Computed values

Crystal & System & Method & Remark & IR band intensity per simulation cell (electric field along the surface normal) [km/mol] \\
\hline
α-cristobalite SiO2(101) with 4.9 single silanols per nm² & band of the Si-O stretch of OH bonded to Hf and Si (mixed with the motion of the slab's own bonds; one mode per cell) at the reacting site before the step Hf-O-H* + HfCl4 → Hf-O-HfCl3* + HCl (earlier: HfCl4 binds at O-H and loses Cl as HCl, then H2O replaces the grafted group's Cl with OH, releasing HCl (three times)), 1.6 nm² cell & rev-vdW-DF2 & not checked against measurements & 15 \\
bare Si(100), with buckled dimers (p(2×2)) & band of the twist of CH2 bonded to C and N (mixed with the wag of CH2 bonded to C and N; 4 modes per cell) at the reacting site after the step Hf(NEtMe)4 → Hf(NEtMe)3* + NEtMe*, 1.2 nm² cell & DFT-PBEsol & not checked against measurements; the product may have lower forms & 1.1 \\